At the r2SCAN+rVV10 level, a shorted capacitor of wurtzite AlN (0001) between SrO-ended SrVO3(001) electrodes (8 cation planes thick, cubic perovskite SrVO3 strained to fit the film, single domain, at the interface that the polarization points away from) (remark: not checked against measurements; an electrode reconstructed; an interface reacted) shows a number of contacts per unit area between film N and electrode Sr atoms of 20.0 per nm², a length of the shortest contact between nitrogen in the film and strontium in the electrode of 2.60 Å, an average N(film)–Sr(electrode) bond length of 2.79 Å, a number of contacts per unit area between film Al and electrode Sr atoms of 17.3 per nm², a length of the shortest contact between aluminum in the film and strontium in the electrode of 2.96 Å and an average Al(film)–Sr(electrode) bond length of 3.30 Å.
According to r2SCAN+rVV10, a zero-bias (short-circuit) wurtzite Al0.67Sc0.33N(0001) capacitor with two SrO-terminated SrNbO3(001) contacts (8 cation planes thick, ordered alloy with zigzag chains of the rarer cation, cubic perovskite SrNbO3 strained to fit the film, abrupt single-domain model, at the interface that the polarization points away from) (remark: not checked against measurements; an electrode reconstructed) has a number of contacts per unit area between film N and electrode Sr atoms of 14.5 per nm², a length of the shortest contact between nitrogen in the film and strontium in the electrode of 2.55 Å, an average N(film)–Sr(electrode) bond length of 2.80 Å, a number of contacts per unit area between film Sc and electrode O atoms of 1.2 per nm², a length of the shortest contact between scandium in the film and oxygen in the electrode of 2.81 Å and an average Sc(film)–O(electrode) bond length of 2.81 Å.
At the r2SCAN+rVV10 level, a zero-bias (short-circuit) wurtzite Al0.67Sc0.33N(0001) capacitor with two SrO-terminated SrMoO3(001) contacts (8 cation planes thick, ordered alloy with zigzag chains of the rarer cation, cubic perovskite SrMoO3 strained to fit the film, abrupt single-domain model, at the interface that the polarization points toward) (remark: not checked against measurements; an electrode reconstructed) shows a number of contacts per unit area between film N and electrode Sr atoms of 6.0 per nm², a length of the shortest contact between nitrogen in the film and strontium in the electrode of 2.86 Å, an average N(film)–Sr(electrode) bond length of 3.07 Å, a number of contacts per unit area between film Al and electrode Sr atoms of 12.1 per nm², a length of the shortest contact between aluminum in the film and strontium in the electrode of 3.09 Å and an average Al(film)–Sr(electrode) bond length of 3.36 Å.